First-principles data

Lu3Se2S2 (Cmmm), start: r²SCAN by G0W0@r²SCAN (remark: a lower bound) -> inelastic scattering length of holes at 2 eV in the G0W0 approximation 9.9 nm